Calculated properties

Calculations on monoclinic GePd5 (C2/m) with DFT-r2SCAN yield a germanium electric field gradient (Vzz) of -6.35 ×10²¹ V/m², a quadrupole asymmetry parameter for germanium of 0.88, a Ge quadrupolar coupling magnitude of 30.1 MHz and a maximum germanium nuclear quadrupole resonance (NQR) frequency of 4.69 MHz.
With r2SCAN+U, we obtain for Ba3Zr2MoO9 (C2/m) a mean Bader basin volume V_Bader of Ba of 22.1 Å3, a mean Bader basin volume V_Bader of Zr of 9.9 Å3, a mean Bader basin volume V_Bader of Mo of 10.4 Å3 and a mean Bader basin volume V_Bader of O of 13.4 Å3.
With DFT-r2SCAN, we obtain for tetragonal B12LaMg (P4/mmm) a mean Bader basin volume V_Bader of La of 19.7 Å3, a mean Bader basin volume V_Bader of Mg of 6.9 Å3 and a mean Bader basin volume V_Bader of B of 9.5 Å3.
With DFT-r2SCAN, we obtain for tetragonal PdSc2Zn (P4/mmm) a scandium electric field gradient (Vzz) of 1.01 ×10²¹ V/m², a quadrupole asymmetry parameter for scandium of 0.32, a Sc quadrupolar coupling magnitude of 5.36 MHz, a maximum scandium nuclear quadrupole resonance (NQR) frequency of 1.14 MHz, a palladium electric field gradient (Vzz) of 3.31 ×10²¹ V/m² and a quadrupole asymmetry parameter for palladium of 0.00.
With DFT-r2SCAN, we obtain for orthorhombic AuGdOSe (Cmme) a spacing between the uppermost valence band and the next one of like spin of 0.82 eV.
With DFT-r2SCAN, we obtain for orthorhombic Pd6Zn5Zr (Cmmm) an ωp of 4.24 eV, an RMS Fermi velocity of 6.09 ×10⁵ m/s, a ρλ of 17.4 ×10⁻¹⁶ Ω m², a minimum plasma frequency of 2.72 eV, a maximum plasma energy ħω_p of 5.49 eV and a ρ0λ along the best axis of 10.6 ×10⁻¹⁶ Ω m².
Calculations on monoclinic Ba2GaLiO4 (P21/m) with r2SCAN shifted to the HSE06 gap yield an absorption threshold for vertical transitions at α = 1 μm⁻¹ of 5.30 eV, a theoretical excess of the optical onset over the energy gap of 0.13 eV, an absorption threshold for vertical transitions at α = 10 μm⁻¹ of 5.97 eV, an α_dir(589 nm) of 0.00 per μm and a theoretical maximum power conversion efficiency of a 0.5 μm thick solar cell from direct absorption of 0.0 %.
With DFT-r2SCAN, we obtain for rhombohedral Cu3Se8 (R-3) an ωp of 3.53 eV, an RMS Fermi velocity of 3.56 ×10⁵ m/s, a ρλ of 15.1 ×10⁻¹⁶ Ω m², a minimum plasma frequency of 3.40 eV, a maximum plasma energy ħω_p of 3.59 eV and a ρ0λ along the best axis of 14.7 ×10⁻¹⁶ Ω m².